Computed values

Crystal & Space group & System & Theory & Remark & Result \\
\hline
hexagonal Ti$_{2}$AlN & No. 194 & Li$_{Al}$, 1 in 8 & r²SCAN+SOC & - & D(E) averaged from about 0.4 eV below to about 0.4 eV above E$_{F}$ 0.467 states/eV per atom \\
monoclinic Ni$_{3}$Cu$_{7}$ & No. 12 & (010)-oriented surface, 3.5 Å film & HSE06 & - & computed VBM–CBM gap 0.00 eV \\
Ni4Ga3Ge & R3 & neutral N interstitial, 32-atom cell & HSE06 & - & D(E) averaged from about 0.4 eV below to about 0.4 eV above E$_{F}$ 0.225 states/eV per atom \\
MnPd6Bi & P4/mmm & neutral Bi vacancy, 32-atom cell, from the pure elements & HSE06 & doubtful: it includes the strain energy of another functional's geometry & E$_{f}$ 3.01 eV \\
BaSi2 & P6/mmm & Cr substituting for Si, 1 in 24 & r2SCAN & doubtful & substitution energy E$_{sub}$ 0.04 eV \\
cubic Mg$_{2}$Rh$_{6}$C & No. 225 & (111)-oriented surface, 9.0 Å film & r2SCAN & - & D(E) averaged from about 0.2 eV below to about 0.2 eV above E$_{F}$ 0.686 states/eV per atom \\
Au2HgSiSTe2Se & Cm & - & optPBE-vdW & - & hole effective mass (harmonic mean over directions) 0.408 m₀ \\
rhombohedral PbCd$_{5}$Se$_{6}$ & No. 146 & S$_{Se}$ (site 2 of 4), 1 in 24 & HSE06 & doubtful: it includes the strain energy of another functional's geometry & substitution energy E$_{sub}$ 0.12 eV \\
monoclinic NiSn$_{6}$Bi & No. 12 & (110)-oriented surface, 3.4 Å film & SG4 & doubtful: it includes the strain energy of another functional's geometry & surface energy γ 0.65 J m⁻² \\
hexagonal ZrNi$_{2}$Sn & No. 194 & (11$\bar{2}$0)-oriented surface, 10.6 Å film & GAM & - & electron work function 4.20 eV \\
orthorhombic BaCu$_{2}$Al$_{3}$ & No. 63 & Au$_{Cu}$, 1 in 8 & PBEsol & - & substitution energy E$_{sub}$ -0.66 eV \\
TaWS$_{3}$Se & - & Cl$_{S}$ (site 1 of 3) in a sheet, 1 in 18 & MACE-MPA-0 (machine-learned potential) & - & substitution energy E$_{sub}$ 0.15 eV \\
tetragonal Nb$_{5}$As$_{4}$ & No. 87 & - & vdW-DF3-opt2 & - & D(E) averaged from about 0.4 eV below to about 0.4 eV above E$_{F}$ 0.451 states/eV per atom \\
orthorhombic Zr$_{2}$Hf$_{4}$SeS & No. 38 & - & mBEEF & - & cell volume per atom 19.1 A^3/atom \\
orthorhombic V$_{2}$AuS$_{4}$ & No. 44 & (110)-oriented surface, 9.2 Å film & PBEsol+DMFT & - & largest long-lived d-shell local moment in the paramagnetic state 0.407 μB; max. d-shell μ$_{inst}$ 1.820 μB; quasiparticle mass renormalization 1.428 \\
hexagonal TaZn$_{3}$ & No. 194 & (0001)-oriented surface, 11.1 Å film & vdW-DF3-opt1 & - & D(E) averaged from about 0.2 eV below to about 0.2 eV above E$_{F}$ 0.650 states/eV per atom \\